- wurtzite Al0.67Sc0.33N(0001) capacitor with short-circuited Al(111) electrodes, tFE = 8 cation layers, ordered alloy (minority-cation zigzag chains), Al (fcc) strained to the FE, abrupt interfaces, single domain: TASK on r2SCAN+rVV10 geometries (remark: not checked against measurements; an electrode reconstructed) out-of-plane E-field in the film (negative if depolarizing) 1.2 MV/cm
- wurtzite Al0.67Sc0.33N(0001) capacitor with short-circuited V(001) electrodes, 8 cation planes thick, ordered alloy with zigzag chains of the rarer cation, bcc V strained to fit the film, single domain: RPBE on r2SCAN+rVV10 geometries (remark: not checked against measurements; the electrode is strained by up to 5.4%; an interface reacted; a band edge is near the Fermi level in r2SCAN+rVV10, so carriers may spill into the film) out-of-plane E-field in the film (negative if depolarizing) -4.4 MV/cm